indium gallium oxide (amorphous, 1 In per 5 Ga), O atom (bonded to 2 In and 2 Ga; 3.20 Å from the defect) at interstitial H (charge -1; as H on metal; nearest metals Ga at 1.7 Å, In at 2.0 Å, Ga at 3.1 Å, Ga at 3.2 Å and Ga at 3.2 Å) / HSE06 on r2SCAN geometries (remark: such values missed their lab check; a learned potential made the glass; usually not the lowest form at this charge; includes a lasting rearrangement of the glass) / ¹⁷O quadrupolar coupling constant C_Q -4.29 MHz